First-principles data

[r²SCAN with semicore states] amorphous InGaZnO4 cooled from the melt at 270 K/ps, In atom (bonded to 5 O at 2.05 to 2.27 Å), defect-free, quenched sample 7 (remark: such values missed their lab check, which had only other elements; a learned potential made the glass): ¹¹⁵In quadrupolar coupling constant C_Q = -195 MHz
[transition-state theory on r²SCAN+rVV10] amorphous Al2O3 with 7.2 OH/nm², reaction [C5H7O2]* + MoOF4 → F* + [C5H7O2]MoOF3* at a full inhibitor layer of acetylacetone (enol) (bound by Hacac + OH* → C5H7O2* + H2O; 3.6 per nm²), less one molecule per cell,, 1.11 nm² cell, gas at 10 Pa (remark: not checked against measurements; one patch of a glass that a learned potential made; the product can fall back, so it assumes a further step that takes 1 s; the slab has a lower form; with estimated vibrations): log10 of the site-normalized net reaction rate in s⁻¹ at 250 °C, with competing channels neglected = -12.2, log10 of the site-normalized net reaction rate in s⁻¹ at 400 °C, with competing channels neglected = -12.7, log10 of the site-normalized net reaction rate in s⁻¹ at 550 °C, with competing channels neglected = -12.9
[transition-state theory on rev-vdW-DF2//r²SCAN+rVV10] amorphous Si3N4 with 4.3 NH2 and 4.3 NH per nm², reaction Ru(tmm)(CO)3 → Ru(tmm)(CO)2* + CO (Ru(tmm)(CO)3 = tricarbonyl(trimethylenemethane)ruthenium) at a full inhibitor layer of butanoic acid (bound by nPrCOOH + NH2* → C4H7O2* + NH3; 4.3 per nm²), 1.16 nm² cell, gas at 10 Pa (remark: not checked against measurements; from a constrained structure, not a true saddle; its edge-sharing tetrahedra may be unusually reactive; one patch of a glass that a learned potential made; the final products' energy is unknown; the slab has a lower form; with estimated vibrations): log10 of the site-normalized net reaction rate in s⁻¹ at 150 °C, with competing channels neglected = -39.1, log10 of the site-normalized net reaction rate in s⁻¹ at 250 °C, with competing channels neglected = -31.7, log10 of the site-normalized net reaction rate in s⁻¹ at 350 °C, with competing channels neglected = -26.6
[optB88-vdW//rev-vdW-DF2] CH2CH* dissociation into C2H2* + H* on ScSi(010) (Sc/Si termination, c < a < b setting) (remark: not checked against measurements; the program warned about an electronic state): reaction energy E_rxn, non-interacting separate adsorbates = 0.15 eV
[ωB97X-D3(BJ)] gaseous GeF2I2⁺, doublet, cation of: difluorodiiodogermane: zero-point energy E_ZP = 0.175 eV, lowest vibrational frequency in the harmonic approximation = 93 cm⁻¹, harmonic wavenumber of the highest-frequency mode = 816 cm⁻¹
[scalar-relativistic ωB97M-V] isolated Al⁰–Sn⁰ atom pair, lowest electronic state found, relative to the separate atoms (remark: not checked against measurements): pair interaction energy at an interatomic distance of 1.2 Å = 46.64 eV, pair interaction energy at an interatomic distance of 1.3 Å = 31.56 eV, pair interaction energy at an interatomic distance of 1.4 Å = 21.52 eV, pair interaction energy at an interatomic distance of 1.5 Å = 14.58 eV, pair interaction energy at an interatomic distance of 1.6 Å = 9.686 eV, pair interaction energy at an interatomic distance of 1.8 Å = 3.693 eV
[ωB97M-V//ωB97X-D3(BJ)] gas-phase dissociative electron attachment e⁻ + GeEt3Cl → GeEt2Cl + C2H5⁻ (remark: not checked against measurements): 0 K thermochemical threshold energy = 3.49 eV
[r2SCAN] amorphous multicomponent oxide with In, Ga and Zn cations in a mole ratio of 2:2:1, O atom (bonded to 1 In and 2 Ga at 1.92 to 2.14 Å), defect-free, quenched sample 6 (remark: such values missed their lab check; a learned potential made the glass): ¹⁷O quadrupole coupling C_Q (eQV_zz/h) = 5.68 MHz, asymmetry parameter η of the electric field gradient tensor = 0.47
[RPBE//rev-vdW-DF2] reaction Ru(PhEt)(chd)(g) + 2 H2(g) → Ru(s) + C6H6(g) + 4 C2H4(g), PhEt: ethylbenzene, chd: 1,3-cyclohexadiene (remark: this method missed its lab check, putting depositions too far uphill): ΔE_rxn (electronic) = -0.17 eV, reaction free energy at 200 °C with each gas at 1 bar = -2.07 eV, reaction free energy at 300 °C with each gas at 1 bar = -2.48 eV, reaction free energy at 400 °C with each gas at 1 bar = -2.88 eV
[r2SCAN] regular Si-Si bond near the interface of SiO2 on relaxed Si0.25Ge0.75(001), 0.7 Å into the Si0.25Ge0.75 from interface 2, total charge +1, reaction: Si-H-Si → Si-Si + H on a nearby anion (remark: one path at one site in one model; the products have a lower arrangement; only H's modes are counted; not checked against measurements): zero-point energy correction to the forward activation energy, with hydrogen = -0.077 eV, zero-point energy of the transition state minus that of the reactant state, with deuterium = -0.055 eV, zero-point shift of the backward barrier, protium = -0.174 eV, zero-point vibrational energy correction to the reverse activation barrier, deuterium isotope = -0.123 eV, zero-point vibrational energy (ZPVE) correction to the energy of reaction, with H = 0.096 eV, zero-point vibrational energy (ZPVE) correction to the energy of reaction, deuterium case = 0.068 eV
[r²SCAN+rVV10] (100) silicon with a 2×1 dimer reconstruction and every dimer atom singly H-terminated, etch step (*Si)2(*SiH)SiF + HF(g) + H2O(g) → (*Si)(*SiH)SiF2 + *SiH + H2O(g) (HF breaking the Si-Si back bond, with H2O as the proton's relay; biaxially strained by -2%), 1.14 nm² cell (remark: this method missed its lab check on barriers; a higher saddle may lie on the way; the saddle covers only a later part of the step; the saddle covers only part of the step): reverse activation energy relative to the adsorbed products = 1.49 eV
[ωB97X-D3(BJ)] the transition state of the gas-phase abstraction Ru(C2H5)Cp(CO)2 + NH2 → Ru(CH3CH)Cp(CO)2 + NH3, doublet path: magnitude of the imaginary vibrational frequency = 1435 cm⁻¹, total Hirshfeld charge of the reactant 1 fragment = 0.09 e, spin density summed over the first reactant's atoms = 0.45
[LDA on r²SCAN+rVV10 geometries] the 180° domain wall on (100) in polar orthorhombic (Pca21) Zr0.75Hf0.25O2, with the tetragonal pattern kept and the polar layers shifted by half a cell, cations ordered with one Hf in each 12-atom cell (remark: not checked against measurements; the cell's two walls may interact): σ_DW = 446.4 mJ/m², barrier to translate the whole wall by one step with each O remaining in its original cation tetrahedron = 21.4 mJ/m²
[ωB97M-V/SMD//B3LYP-D4] HF2⁻-induced splitting of Si(OSiH3)3-OSiH3 (SiO2 model cluster) at its Si–O bond under aqueous conditions, 3 further explicit waters, etchant at 1 mol/L, associative path (remark: this method missed its lab check): E_el(reactant complex) − E_el(separated reactants) = -32.6 kJ mol⁻¹, electronic energy of TS1 (Si–F bond formation) relative to the isolated reactants = -27.6 kJ mol⁻¹, ΔE_el (separated reactants → INT1 adduct) = -47.8 kJ mol⁻¹, electronic energy of the second reaction intermediate (adduct) measured from the reactants at infinite separation = -33.1 kJ mol⁻¹, electronic energy of TS3 (Si-O bond cleavage) relative to the separated reactants = -25.7 kJ mol⁻¹, electronic energy of the product complex relative to the isolated reactants = -76.2 kJ mol⁻¹
[harmonic transition-state theory on rev-vdW-DF2] loss of one H atom from adsorbed CH3C(CH2)NCCH3 to the surface, forming CH3C(CH)NCCH3* and H*, on Si-terminated CoSi2(111) (remark: this method missed its lab check on barriers): lg(k_fwd/s⁻¹) at 200 °C = 9.1, lg(k_fwd/s⁻¹) at 300 °C = 9.5, lg(k_fwd/s⁻¹) at 400 °C = 9.7, log10 of the site-normalized backward rate constant in s⁻¹ at unit coverages, 300 °C = 8.2
[r2SCAN] ordinary bond between two C atoms close to where SiO2 meets the polar faces of 4H-SiC (interface model 4), 1.1 Å into the 4H-SiC from interface 1, the Si face, (0001), of 4H-SiC against SiO2 (remark: one site in one model; one charge is only metastable; the same calculation in HSE06 missed its lab check): Fermi level above the 4H-SiC VBM at which charge states 0 and -1 have equal formation energy = 3.75 eV
[PBE0-D3(BJ)//ωB97X-D3(BJ)] gas-phase dissociative ionization e⁻ + ZrEt4 → ZrEt3 + C2H5⁺ + 2 e⁻ (remark: not checked against measurements): 0 K thermochemical threshold energy = 11.00 eV
[r2SCAN] MnP-type PtSi(010)–O–MnP-type PtSi(010) junction with 7.5 O atoms per nm², listed from the bottom up, close-packed rows parallel (remark: an idealized interface; a lower structure may exist): average net charge of the interlayer's oxygen atoms from Bader partitioning = -1.68 e, minimum O–Si separation = 1.60 angstrom, minimum O–Pt separation = 3.03 angstrom
[rev-vdW-DF2] atomic O adsorbed on clean Ti(0001), coverage 0.84 per nm² (remark: the same calculation in r2SCAN+rVV10 missed its lab check; the program warned about an electronic state): energy of adsorption, negative when adsorption is favorable = -9.14 eV, adsorption energy relative to ½ O2 = -6.05 eV
[ωB97X-D3(BJ)] the transition state of the gas-phase reaction MoOF4 + Si(OH)(NH2)3 → MoO(OSi(NH2)3)F3 + HF, singlet path; second reactant: a molecular model of a silanol on nitride; surface modeled: silicon nitride: r_Mo–F (breaking bond) = 2.18 angstrom, Mayer bond order of the scissile molybdenum–fluorine bond = 0.44, r_H–O (breaking bond) = 1.17 angstrom, Mayer bond order of the scissile hydrogen–oxygen bond = 0.48, distance between the Mo and O atoms of the bond being made = 2.00 angstrom, MBO(Mo···O) for the bond being formed = 0.69
[harmonic transition-state theory on rev-vdW-DF2] dissociation of adsorbed BH into adsorbed B and H on Ni(111) (remark: this method missed its lab check on barriers): lg(k_fwd/s⁻¹) at 200 °C = 5.9, lg(k_fwd/s⁻¹) at 300 °C = 7.3, lg(k_fwd/s⁻¹) at 400 °C = 8.2, log10 of the site-normalized backward rate constant in s⁻¹ at unit coverages, 300 °C = 10.4
[r²SCAN+rVV10] adsorbate-free Cu (111) facet, C atom (bonded to N, and to 3 Cu of the surface) of intact adsorbed CN, coverage 1.14 per nm²: d(C–N) = 1.18 angstrom, minimum adsorbate–substrate bond length d(C–Cu) = 2.03 angstrom, longest C–Cu bond length to the surface = 2.10 angstrom, height above the topmost non-hydrogen atom of the adsorbate-free surface = 1.5 angstrom
[ωB97X-D3(BJ)] gaseous Ag(allyl)⁺, doublet, cation of: (allyl)silver: Ag Hirshfeld charge = 0.70 e, net charge on the allyl group from Hirshfeld population analysis = 0.30 e, Hirshfeld spin population on the Ag atom = 0.12, Hirshfeld spin population on the allyl ligand = 0.88
[r2SCAN] amorphous multicomponent oxide with In, Ga and Zn cations in a mole ratio of 10:1:1, O atom (bonded to 3 In and 1 Zn; 2.51 Å from the defect) at an O vacancy (charge +2; the missing O was bonded to 3 In and 1 Zn; nearest metals Zn at 2.3 Å, In at 2.3 Å, In at 2.4 Å, In at 2.7 Å and Zn at 3.1 Å) (remark: such values missed their lab check; a learned potential made the glass; the sign means little, as η is near 1): ¹⁷O quadrupole coupling C_Q (eQV_zz/h) = -1.77 MHz, asymmetry parameter η of the electric field gradient tensor = 0.94